With r²SCAN, we obtain for K2MgC2O6 (space group R-3m) an E_f of -2.09 eV/atom.

Calculations on NaInSe2 (space group R-3m) with HSEsol yield a calculated E_g of 1.80 eV.

Calculations on ordered Ta0.5Nb1.5Ni (space group Amm2, #38) (-2.4% biaxial strain in the (100) plane) with PBEsol yield a lowest Γ-point phonon frequency excluding acoustic modes (imaginary reported as negative) of 118.6 cm-1.

Calculations on BaSrAgBi (space group F-43m) (at 6 GPa) with PET-OMat-S (machine-learned potential) yield a lowest Γ-point phonon frequency excluding acoustic modes (imaginary reported as negative) of 68.54 cm-1.